Calculated properties

rev-vdW-DF2 on r2SCAN+rVV10 geometries gives the reaction Si-O + H2 → Si-H + H-O of one molecule with one Si-O bond in amorphous SiO$_2$ (densified) (representative scissile bond of 1.61 Å, attacked Si center 4-fold coordinated by O, departing O 2-fold by Si with a bond angle of 142°) (remark: not checked against measurements; the glass is a bond-switching model) an encounter complex energy relative to the infinitely separated molecule and glass of 0.08 eV.
r2SCAN+rVV10 gives Si$_2$Cl$_6$ on aminated monoclinic HfO$_2$(001) bearing 3.8 nm⁻² bridging NH$_2$ and 3.8 nm⁻² bridging OH (associative (non-dissociative) adsorption at 0.95 nm⁻²) (remark: not checked against measurements; the surface is metastable, as it has a lower form) an adsorption energy E$_{ads}$ (negative = exothermic) of -1.67 eV.